First-principles data

[r²SCAN+rVV10] fluorinated (-111) facet of m-HfO₂ (θ_F = 18.3 nm⁻²), C atom (in CH3Al; bonded to 3 H and Al) of reacted AlHMe2 (split into CH3Al (on F) and CH4 (with no bond to the surface)), adsorbed at a surface density of 0.76 × 10¹⁴ per cm² (remark: the surface is metastable, as it has a lower form; other products may be lower): bond length C-H = 1.09 Å, bond length C-Al = 1.91 Å, height above the adsorbate-free surface's top heavy atom = 2.5 Å